First-principles data

[PBE+D3(BJ)] PbSiN2 in P3m1, trigonal: atomic volume = 15.0 Å^3/atom
[DFT (PBE)] scheelite-type zirconium silicate, substitutional Lu on the Zr site, substitution level 1/4: total magnetization of the cell = 0.973 μB, highest spin moment of any atom = 0.074 μB
[rVV10] RhCuAl2 in P4/mmm, (110) surface, 8.4 Å film (remark: doubtful: it includes the strain energy of another functional's geometry): surface formation energy = 1.44 J/m²
[DFT (PBEsol)] CuAu-ordered InGaP2 in P-4m2: length of lattice vector a = 3.988 Å, c lattice constant = 5.692 Å, volumetric mass density = 4.522 g cm⁻³, average nearest-neighbor distance = 2.417 Å, average distance between P and its 4 nearest neighbours = 2.451 Å
[DFT (PBE)] GaAlSc3N5 in Imm2, orthorhombic: E_f = -1.32 eV/atom
[rev-vdW-DF2] ScGe2SbS5 in P3m1: atomic volume = 21.4 Å^3/atom
[PBE+D4] silicon phosphide, neutral P-site vacancy (site 3 of 3) in a sheet, simulation box of 36 atoms (remark: doubtful: the k-mesh, or the interpolation on it, may be too coarse): WF = 5.21 eV
[DFT (PBE)] CdPt2Sr2(100) surface in Immm, orthorhombic, slab thickness = 4.5 Å: surface formation energy = 0.64 J/m²